## PtCu3Zn4 [Pmma], neutral Zn vacancy (site 1 of 2), 32-atom cell
HSE results
density of states within about 0.4 eV of the Fermi level: 0.242 states/eV per atom